Calculated properties

- initially bare Al(110), after adsorbing 2.2 S per nm², 0.90 nm² cell: r²SCAN+rVV10 (remark: from a provisional projection) mean S-Al ICOHP for added S bonded to 3 Al -4.28 eV, mean S-Al bond order (ICOBI) for added S bonded to 3 Al 0.62
- NiAl(110) surface carrying 17.3 adsorbed sulfur atoms per nm², with no adsorbates beforehand, 0.92 nm² slab cell: r²SCAN+rVV10 (remark: a rebuilt layer, which a real surface needn't reach; from a provisional projection; r2SCAN+rVV10's magnetism here may be an artefact) mean S-Al ICOHP for added S bonded to 2 Al -6.51 eV, mean S-Al bond order (ICOBI) for added S bonded to 2 Al 0.95